When K6TiTe4 (space group P42/nmc) is calculated with r2SCAN meta-GGA (remark: the magnetic order is undecided), the max. atomic moment is 1.65 μ_B, the spontaneous magnetization is 0.05 T and the E(lowest non-FM order) − E(FM) is 0.0 meV per magnetic atom.